| Compound | Symmetry | System | Functional | Remark | Result |
|---|---|---|---|---|---|
| Cd₂Zn₃S₂Te₃ | R3m, rhombohedral | +1.6% biaxial strain parallel to (0001) | HSE06 | without LO-TO splitting | highest-frequency Γ mode without LO–TO splitting 310 cm^-1 |
| Hf2ZrGa3Al6 | Fmmm | - | HSE06 | - | DOS within ~0.4 eV of EF 0.247 states/eV per atom; G_VRH 91.48 GPa; Hill-averaged Young's modulus 215.7 GPa; highest zone-center phonon frequency of the computed cell 336.2 cm^-1; HfGaAl₂–ZrGaAl₂ mixing energy (I4/mmm endmembers as reference) -0.22 meV per atom; Poisson's ratio (Voigt–Reuss–Hill average) 0.179 |
| 10H-ZnS | P63mc | -2.4% biaxial strain in the (0001) plane | r2SCAN | - | energy relative to the unstrained structure 11.82 meV per atom; mean in-plane stress σ∥ (positive = tensile) -4.144 GPa |
| Tl₂PBi | I-42d, tetragonal | - | AM05 | - | DOS within ~0.2 eV of EF 0.127 states/eV per atom |
| YZn₂SbO₆ | R3, rhombohedral | - | SevenNet-0 (machine-learned potential) | without LO-TO splitting | highest-frequency Γ mode without LO–TO splitting 661 cm^-1 |
| Au6InSn | P-6m2 | - | r2SCAN | - | DOS within ~0.2 eV of EF 0.309 states/eV per atom |
| BaMgLa2O5 | Immm | - | MACE-MPA-0 (machine-learned potential) | without LO-TO splitting | highest-frequency Γ mode without LO–TO splitting 656 cm^-1 |
| Ta₃Mo₂ | R-3m, rhombohedral | - | PET-OMat-S (machine-learned potential) | without LO-TO splitting | highest-frequency Γ mode without LO–TO splitting 226 cm^-1 |
| Y3ZnAlIn | I4/mmm | - | HSE06 | - | bulk modulus B 64 GPa |
| Zn₇S₂Se₃Te₂ | R3m, rhombohedral | - | Stillinger-Weber (force field) | - | G_VRH 35.32 GPa; Hill-averaged Young's modulus 93.39 GPa; C11 157.2 GPa; C12 73.94 GPa; C13 54.13 GPa; C33 120.8 GPa |
| RbLiSO₄ | F-43m, cubic | - | B1WC | - | computed band-gap energy 6.74 eV |
| ScCdNi₄ | F-43m, cubic | +2% strain along [001], no Poisson relaxation | PBEsol | without LO-TO splitting | highest-frequency Γ mode without LO–TO splitting 339 cm^-1 |